{"formula": "low-cristobalite SiO2(101) carrying 4.9 single (Q³) SiOH groups per 100 Å²", "case": "reaction O-Pd(acac)* + N2H4 → O-Pd(NHNH2)* + Hacac (co-reactant's ligand exchange; following O-H* + Pd(acac)2 → O-Pd(acac)* + Hacac; the grafted Pd is bonded to one O and one OH of the surface), computational cell spanning 1.63 nm^2", "xc": "RPBE//r2SCAN+rVV10", "remark": "r2SCAN+rVV10 missed its lab check on barriers; a barrierless path may exist", "activation barrier (from the adsorbed state) [eV]": 1.52, "transition-state energy (relative to the separated reactants) [eV]": 0.38, "reverse barrier (from the adsorbed products) [eV]": -0.01}
{"formula": "bare anatase TiO2(101)", "case": "reaction Hf(NMe2)3* → Hf(NMe2)2* + NMe2* (further dissociation; following Hf(NMe2)4 → Hf(NMe2)3* + NMe2*; the grafted Hf is bonded to three O of the surface), 1.16 nm² cell", "xc": "RPBE//r2SCAN+rVV10", "remark": "not checked against measurements", "activation barrier (largest rise from a minimum to a saddle) [eV]": 2.53, "reverse barrier (largest rise from a minimum to a saddle) [eV]": 2.16}
{"formula": "amorphous HfSiO4 network", "case": "reaction Hf-O + CH3OH → Hf-OCH3 + H-O of one molecule with one Hf-O bond, at one 2 Å bond selected for a low transition-state energy, attacked Hf coordinated by 6 O, leaving O by 1 Si and 1 Hf, Hf–O–Si angle 164°", "xc": "r2SCAN on r2SCAN+rVV10 geometries", "remark": "barely checked against measurements; a learned potential made the glass; other bonds change too; probably about 0.2 eV too low, to judge by coupled cluster on molecules; the search is unsure in glasses with a metal; includes the molecule's move from another atom, where it may react more easily", "activation barrier (from the molecule's lowest state beside the bond) [eV]": 0.36}
{"formula": "H-passivated InN(0001)", "case": "reaction CH3(g) + H* → CH4(g) (abstraction by a radical) at a surface In atom, θ(H) = 3/4, in-plane cell area 1.30 nm²", "xc": "r2SCAN+rVV10", "remark": "this method missed its lab check on barriers; no saddle was found", "activation barrier (from the start of the path) [eV]": 0.00}
{"formula": "amorphous Si3N4 with 4.3 NH2 and 4.3 NH per nm²", "case": "etch step (*N)2(*NH)Si(OH) + H2O(g) → (*N)(*NH)Si(OH)2 + *NH (H2O breaking the Si-N back bond (to *N)), at the Si that starts bonded to O at 1.64, N at 1.71, N at 1.79 and N at 1.86 Å, whose 1.86 Å bond breaks, 1.16 nm² cell", "xc": "HSE06-D3(BJ)//r2SCAN+rVV10", "remark": "r2SCAN+rVV10 missed its lab check on barriers; a higher saddle may lie on the way; its edge-sharing tetrahedra may be unusually reactive; one patch of a glass that a learned potential made; one site of one small amorphous model; the surface is metastable, as it has a lower form", "activation barrier (from the adsorbed state) [eV]": 1.65, "transition-state energy (relative to the separated reactants) [eV]": 0.91, "reverse barrier [eV]": 2.76}
{"formula": "Si0.5Ge0.5(100)-(2×1):Cl (one Cl per dimer atom)", "case": "etch step (*Ge)2GeCl2 + HCl(g) → (*Ge)GeCl3 + *GeH (HCl breaking the Ge-Ge back bond; once the site has reacted with 1 HCl), Ge site with initial bond lengths Ge–Cl 2.17 and 2.18 Å, Ge–Ge 2.45 and 2.46 Å, cleavage of the 2.46 Å bond, 1.22 nm² surface cell", "xc": "HSE06-D3(BJ)//r2SCAN+rVV10", "remark": "r2SCAN+rVV10 missed its lab check on barriers; includes the strain of a crowded layer; one random arrangement of the alloy", "activation barrier (from the adsorbed state) [eV]": 1.77, "transition-state energy (relative to the separated reactants) [eV]": 1.57, "reverse barrier [eV]": 1.66, "overall barrier (largest rise from any state to a later one) [eV]": 1.77}
{"formula": "amorphous Si2N2O with NH2, OH and NH surface densities of 1.7, 3.4 and 3.4 nm⁻², respectively", "case": "etch step (*NH)2(*O)Si(OH) + HF(g) + NH3(g) → (*NH)2SiF(OH) + *OH + NH3(g) (HF breaking the Si-O back bond, with NH3 as the proton's relay), Si center, neighbors before reaction O (1.62 Å), O (1.66 Å), N (1.70 Å) and N (1.73 Å), scission of the 1.66 Å bond, 1.18 nm² cell", "xc": "RPBE//r2SCAN+rVV10", "remark": "r2SCAN+rVV10 missed its lab check on barriers; a higher saddle may lie on the way; a proton is already shared or passed in the adsorbed state; its edge-sharing tetrahedra may be unusually reactive; one patch of a glass that a learned potential made; one site of one small amorphous model; the surface is metastable, as it has a lower form", "activation barrier (from the adsorbed state) [eV]": 1.63}
{"formula": "AlN(10-10) passivated with one NH2 group per top-layer Al and one H atom per top-layer N", "case": "reaction N-AlH2(NEtMe2)* + NH3 → N-AlH(NH2)(NEtMe2)* + H2 (co-reactant's ligand exchange; following N-H* + AlH3(NEtMe2) → N-AlH2(NEtMe2)* + H2; the grafted Al is bonded to one N and two NH2 of the surface), computational cell spanning 0.93 nm^2", "xc": "rev-vdW-DF2//r2SCAN+rVV10", "remark": "r2SCAN+rVV10 missed its lab check on barriers; a ligand had already left the adsorbed group, unlike in the equation; the reference surface relaxed to a lower form; the starting fragment isn't quite the equation's", "activation barrier (from the adsorbed state) [eV]": 0.59, "transition-state energy (relative to the separated reactants) [eV]": 0.27, "reverse barrier (from the adsorbed products) [eV]": 0.99, "overall barrier (largest rise from any state to a later one, desorption included) [eV]": 0.59}